First-principles data

- Zr6FeTe2 [P-62m], +1.5% biaxial strain in the (0001) plane: vdW-DF-C09 DOS near E<sub>F</sub> (about ±0.2 eV) 0.758 states/eV per atom
- WTiSe3Te, sheet, +1.5% biaxial strain in its plane: PET-OMat-S (machine-learned potential) total energy per atom referenced to zero strain 4.492 meV atom⁻¹, mean in-plane stress (σ<sub>xx</sub> + σ<sub>yy</sub>)/2 (negative in compression) 1.368 N/m